First-principles data

According to DFT-r2SCAN, Sc$_{2}$Ge$_{3}$O$_{9}$ [P6$_{3}$/mcm] has a r2SCAN electronic dielectric constant of 3.53.

At the DFT-r2SCAN level, LaCO [C2/m] shows a r2SCAN electronic dielectric constant of 4.34.

At the DFT-r2SCAN level, MgHg$_{2}$Cd$_{2}$Te$_{5}$ (magnesium mercury cadmium telluride) [I$\bar{4}$m2] shows a r2SCAN electronic dielectric constant of 8.81.

According to DFT-r2SCAN, Al$_{2}$Ge$_{2}$O$_{7}$ [P2$_{1}$/c] has a r2SCAN electronic dielectric constant of 3.03.

According to DFT-r2SCAN, AgCd2AlSe4 [I-42m] has a r2SCAN electronic dielectric constant of 6.29.

At the DFT-r2SCAN level, AlZnAsSe [R3m] shows a r2SCAN electronic dielectric constant of 7.33.

According to DFT-r2SCAN, TlAsO2 [Cc] has a r2SCAN electronic dielectric constant of 4.63.

According to DFT-r2SCAN, ScSF [Pmmn] has a r2SCAN electronic dielectric constant of 4.63.

According to DFT-r2SCAN, clinopyroxene magnesium metagermanate [C2/c] has a r2SCAN electronic dielectric constant of 3.17.

According to DFT-r2SCAN, InSnBr$_{3}$ (indium tin bromide) [R3c] has a r2SCAN electronic dielectric constant of 4.46.

According to DFT-r2SCAN, Ga$_{4}$GeAs$_{2}$Se [I$\bar{4}$2m] has a r2SCAN electronic dielectric constant of 11.79.

According to DFT-r2SCAN, ZnCu$_{2}$GeTeS$_{3}$ [Cm] has a r2SCAN electronic dielectric constant of 9.70.

At the DFT-r2SCAN level, SrCeO$_{3}$ (strontium cerate) [R$\bar{3}$] shows a r2SCAN electronic dielectric constant of 4.31.

At the DFT-r2SCAN level, GaCuTeSe [I2$_{1}$2$_{1}$2$_{1}$] shows a r2SCAN electronic dielectric constant of 10.75.

According to DFT-r2SCAN, In$_{6}$S$_{7}$ (hexaindium heptasulfide) [P2$_{1}$/m] has a r2SCAN electronic dielectric constant of 8.76.

At the DFT-r2SCAN level, α-zinc orthovanadate shows a r2SCAN electronic dielectric constant of 4.59.

At the DFT-r2SCAN level, CaNbO$_{4}$ (calcium niobium oxide) [P$\bar{1}$] shows a r2SCAN electronic dielectric constant of 3.76.

At the DFT-r2SCAN level, Cu$_{2}$BaGeSe$_{4}$ [P3$_{1}$21] shows a r2SCAN electronic dielectric constant of 8.69.

At the DFT-r2SCAN level, Rb$_{6}$HgS$_{4}$ (rubidium mercury sulfide) [P6$_{3}$mc] shows a r2SCAN electronic dielectric constant of 3.63.

At the DFT-r2SCAN level, CaZnO$_{2}$ (calcium zinc oxide) [Pnma] shows a r2SCAN electronic dielectric constant of 4.03.

At the DFT-r2SCAN level, orthorhombic arsenic pentoxide shows a r2SCAN electronic dielectric constant of 3.38.

According to DFT-r2SCAN, In$_{2}$Ba$_{4}$Te$_{2}$Se$_{5}$ [P4/mbm] has a r2SCAN electronic dielectric constant of 6.29.

At the DFT-r2SCAN level, BaO$_{3}$ (barium oxide) [Aea2] shows a r2SCAN electronic dielectric constant of 2.98.

At the DFT-r2SCAN level, Sr3V2O8 [R-3m] shows a r2SCAN electronic dielectric constant of 3.59.